Computed values

formula & space group & functional & lowest optical phonon at the zone centre (negative if imaginary) [cm⁻¹] \\
\hline
Mg3CdO4 & P-43m & WC & 133.9 \\